- non-crystalline InGaZnO4, reaction Zn-O + CH3OH → Zn-OCH3 + H-O of one molecule with one Zn-O bond, at one 1.97 Å bond picked for a low transition state, with the attacked Zn bonded to 4 O, and the leaving O to 2 Zn and 2 In at angles of 84°, 113° and 166° to the bond, in the product: r2SCAN+rVV10 (remark: a learned potential made the glass; other bonds change too) net Bader charge of the zinc atom under attack 1.31 e, net atomic charge of the leaving O from Bader analysis -1.32 e, Bader effective charge of the O atom originating from the molecule -1.23 e, partial charge (Bader) on the transferred H 0.65 e